Calculated properties

a bilayer of GaSe-type Ga2SSe (Se-Ga-Ga-S from the bottom) on PtSe2 in AbC AbbA stacking, sites lettered from the bottom, anions in capitals, strained to a common lattice by DFT-LDA (remark: not checked against measurements) → valence band maximum relative to the vacuum above -5.505 eV, conduction band minimum relative to the vacuum above -4.409 eV
bilayer of BiTeBr (Te-Bi-Br from the bottom) on BiTeBr (Br-Bi-Te from the bottom) in AcB CbA stacking, stacking notation starts at the bottom, capitals mark anions by rev-vdW-DF2 (remark: not checked against measurements) → valence band maximum relative to the vacuum above -6.323 eV, conduction band minimum relative to the vacuum above -5.065 eV
bilayer of GaSe-type GaInSe2 (Se-Ga-In-Se from the bottom) on ZrSe2 in AbC AccA stacking, site order bottom to top, uppercase = anion, coherently strained layers by r²SCAN+rVV10 (remark: not checked against measurements) → valence band maximum relative to the vacuum above (at 0.14 of the way from Γ to K) -6.229 eV, share of the valence band maximum on layer 1 from the bottom 20 %, share of the valence band maximum on layer 2 from the bottom 80 %, conduction band minimum relative to the vacuum above (at M) -5.385 eV, share of the conduction band minimum on layer 1 from the bottom 99 %, share of the conduction band minimum on layer 2 from the bottom 1 %
a bilayer of α-In2Se3-type In2S3 (fourfold side down) on α-In2Se3-type In2S3 (fourfold side up) in AcBbA BcCaB stacking, under a vertical pressure of 4 GPa, sites lettered from the bottom, anions in capitals by rev-vdW-DF2 with spin-orbit coupling (remark: not checked against measurements; a layer's own planes slip at some shifts, so it may keep its form only by symmetry) → valence band maximum relative to the vacuum above (at 0.33 of the way from Γ to M) -7.219 eV, share of the valence band maximum on layer 1 from the bottom 98 %, share of the valence band maximum on layer 2 from the bottom 2 %, conduction band minimum relative to the vacuum above (at Γ) -6.295 eV, share of the conduction band minimum on layer 1 from the bottom 44 %, share of the conduction band minimum on layer 2 from the bottom 56 %
bilayer of PtSSe (Se-Pt-S from the bottom) on PtSSe (S-Pt-Se from the bottom) in AbC BcA stacking, stacking notation starts at the bottom, capitals mark anions by optB86b-vdW (remark: not checked against measurements) → valence band maximum relative to the vacuum above -6.262 eV, conduction band minimum relative to the vacuum above -5.209 eV
parallel-aligned van der Waals bilayer of WSi2N4 with an AbBcBbA bottom layer and a BcCaCcB top layer, 4 GPa pressure applied perpendicular to the layers, first letter is the lowest site, anion sites in capitals by HSE06 on r²SCAN+rVV10 geometries (remark: not checked against measurements) → valence band maximum relative to the vacuum above (at Γ) -5.210 eV, share of the valence band maximum on layer 1 from the bottom 96 %, share of the valence band maximum on layer 2 from the bottom 4 %, conduction band minimum relative to the vacuum above (at K) -2.790 eV, share of the conduction band minimum on layer 1 from the bottom 0.00 %, share of the conduction band minimum on layer 2 from the bottom 100 %
4-layer GaS with AbbA CaaC AccA CaaC stacking, stacking notation starts at the bottom, capitals mark anions by optB86b-vdW (remark: not checked against measurements) → valence band maximum relative to the vacuum above -5.904 eV, conduction band minimum relative to the vacuum above -4.104 eV
antiparallel bilayer of H-WTe2 on PtS2 in AbC AcA stacking, site order bottom to top, uppercase = anion, coherently strained layers by HSE06 on r²SCAN+rVV10 geometries (remark: not checked against measurements) → valence band maximum relative to the vacuum above (at K) -4.991 eV, share of the valence band maximum on layer 1 from the bottom 0.00 %, share of the valence band maximum on layer 2 from the bottom 100 %, conduction band minimum relative to the vacuum above (at 0.50 of the way from Γ to M) -4.017 eV, share of the conduction band minimum on layer 1 from the bottom 92 %, share of the conduction band minimum on layer 2 from the bottom 8 %
1L PbSnSSe (SnS-type, top Sn/S, bottom Pb/Se), polar initial guess, then relaxed by HSE06 on r²SCAN+rVV10 geometries (remark: not checked against measurements; another form is lower than the polar one) → valence band maximum relative to the vacuum above (at 0.80 of the way from Γ to X) -5.176 eV
Janus monolayer TaOBrI of NbOI2 type with Br on top and I on the bottom, polar initial guess, then relaxed by PBEsol with spin-orbit coupling (remark: not checked against measurements; it has no polar well) → valence band maximum relative to the vacuum above (at 0.09 of the way from X to S) -5.418 eV, conduction band minimum relative to the vacuum above (at Y) -4.595 eV
AbC–BaaB-stacked antiparallel van der Waals heterobilayer of GaSe-type AlSe on SnS2, site order bottom to top, uppercase = anion, coherently strained layers by rev-vdW-DF2 (remark: not checked against measurements) → valence band maximum relative to the vacuum above -6.014 eV, conduction band minimum relative to the vacuum above -5.454 eV
1L MgBr2 on 1L SnSe2 in parallel orientation with AbC BcA registry, site order bottom to top, uppercase = anion, coherently strained layers by DFT-LDA (remark: not checked against measurements) → valence band maximum relative to the vacuum above -5.966 eV, conduction band minimum relative to the vacuum above -5.307 eV
a bilayer of SnSSe (S-Sn-Se from the bottom) on SnSSe (Se-Sn-S from the bottom) in AcB AcB stacking, sites lettered from the bottom, anions in capitals by r²SCAN+rVV10 (remark: not checked against measurements) → valence band maximum relative to the vacuum above (at 0.08 of the way from Γ to M) -6.368 eV, share of the valence band maximum on layer 1 from the bottom 50 %, share of the valence band maximum on layer 2 from the bottom 50 %, conduction band minimum relative to the vacuum above (at M) -5.126 eV, share of the conduction band minimum on layer 1 from the bottom 50 %, share of the conduction band minimum on layer 2 from the bottom 50 %
a bilayer of GaSe-type Ga2SeTe (Se-Ga-Ga-Te from the bottom) on SnSe2 in AbC AbbA stacking, sites lettered from the bottom, anions in capitals, strained to a common lattice by HSE06 on r²SCAN+rVV10 geometries (remark: not checked against measurements) → valence band maximum relative to the vacuum above (at Γ) -5.369 eV, share of the valence band maximum on layer 1 from the bottom 0.00 %, share of the valence band maximum on layer 2 from the bottom 100 %, conduction band minimum relative to the vacuum above (at M) -4.757 eV, share of the conduction band minimum on layer 1 from the bottom 96 %, share of the conduction band minimum on layer 2 from the bottom 4 %
bilayer of MoSiGeN4 (N-Ge-N-Mo-N-Si-N from the bottom) on WSi2N4 in AbBcBbA BaAcAaB stacking, site order bottom to top, uppercase = anion, coherently strained layers by HSE06 on r²SCAN+rVV10 geometries (remark: not checked against measurements) → valence band maximum relative to the vacuum above (at Γ) -4.809 eV, share of the valence band maximum on layer 1 from the bottom 99 %, share of the valence band maximum on layer 2 from the bottom 1 %, conduction band minimum relative to the vacuum above (at K) -3.635 eV, share of the conduction band minimum on layer 1 from the bottom 0.00 %, share of the conduction band minimum on layer 2 from the bottom 100 %
AbA Ca-stacked BP on WSSe, with the WSSe atomic planes S, W, Se from the bottom up, site order bottom to top, uppercase = anion, coherently strained layers by r²SCAN+rVV10 (remark: not checked against measurements) → valence band maximum relative to the vacuum above (at K) -5.130 eV, share of the valence band maximum on layer 1 from the bottom 84 %, share of the valence band maximum on layer 2 from the bottom 16 %, conduction band minimum relative to the vacuum above (at K) -4.219 eV, share of the conduction band minimum on layer 1 from the bottom 4 %, share of the conduction band minimum on layer 2 from the bottom 96 %
AbC/AbC-stacked SnSSe over ZrSe2 (Se, Sn and S planes from the bottom up), site order bottom to top, uppercase = anion, coherently strained layers by rev-vdW-DF2 with spin-orbit coupling (remark: not checked against measurements; rough, as the gap is nearly or fully closed) → valence band maximum relative to the vacuum above (at Γ) -5.935 eV, share of the valence band maximum on layer 1 from the bottom 98 %, share of the valence band maximum on layer 2 from the bottom 2 %, conduction band minimum relative to the vacuum above (at M) -5.797 eV, share of the conduction band minimum on layer 1 from the bottom 68 %, share of the conduction band minimum on layer 2 from the bottom 32 %
an SnS-type monolayer of PbSnSeTe (Sn and Te above, Pb and Se below), relaxed from a polar start by r²SCAN+rVV10 (remark: not checked against measurements) → valence band maximum relative to the vacuum above (at 0.83 of the way from Γ to X) -4.335 eV, conduction band minimum relative to the vacuum above (at 0.11 of the way from X to S) -3.493 eV
bilayer of H-WSeTe (Se-W-Te from the bottom) in AbA BaB stacking, stacking notation starts at the bottom, capitals mark anions by rev-vdW-DF2 (remark: not checked against measurements) → valence band maximum relative to the vacuum above -4.259 eV, conduction band minimum relative to the vacuum above -3.414 eV
bilayer with HfSe2 below and ZrSSe above, AbC AcB stacking, ZrSSe layered S-Zr-Se from the bottom, site order bottom to top, uppercase = anion, coherently strained layers by DFT-LDA (remark: not checked against measurements; rough, as the gap is nearly or fully closed) → valence band maximum relative to the vacuum above -5.572 eV, conduction band minimum relative to the vacuum above -5.476 eV
HfSSe/ZrS2 van der Waals bilayer in AbC BcA stacking, upper HfSSe layer with Se facing ZrS2, S facing vacuum and Hf in between, site order bottom to top, uppercase = anion, coherently strained layers by rev-vdW-DF2 with spin-orbit coupling (remark: not checked against measurements) → valence band maximum relative to the vacuum above (at Γ) -5.744 eV, share of the valence band maximum on layer 1 from the bottom 0.00 %, share of the valence band maximum on layer 2 from the bottom 100 %, conduction band minimum relative to the vacuum above (at M) -5.455 eV, share of the conduction band minimum on layer 1 from the bottom 88 %, share of the conduction band minimum on layer 2 from the bottom 12 %
CuInP2S6-type monolayer of CuInP2Se6, at -4% biaxial strain, relaxed from a polar start, dipole pointing down by DFT (r2SCAN) (remark: not checked against measurements) → valence band maximum relative to the vacuum above -5.243 eV, conduction band minimum relative to the vacuum above -3.677 eV
bilayer with ZrS2 below and PtSSe above, AbC BaC stacking, PtSSe layered Se-Pt-S from the bottom, site order bottom to top, uppercase = anion, coherently strained layers by DFT-LDA (remark: not checked against measurements) → valence band maximum relative to the vacuum above -6.502 eV, conduction band minimum relative to the vacuum above -6.352 eV
NbOI2-type phase of monolayer NbOI2, biaxial strain: +4%, starting geometry for relaxation: polar by DFT-LDA (remark: not checked against measurements) → valence band maximum relative to the vacuum above -5.380 eV, conduction band minimum relative to the vacuum above -4.525 eV
an SnS-type monolayer of PbGeSe2 (Ge and Se above, Pb and Se below), relaxed from a polar start by HSE06 on r²SCAN+rVV10 geometries (remark: not checked against measurements; another form is lower than the polar one) → valence band maximum relative to the vacuum above (at 0.83 of the way from Γ to X) -5.350 eV, conduction band minimum relative to the vacuum above (at Y) -3.871 eV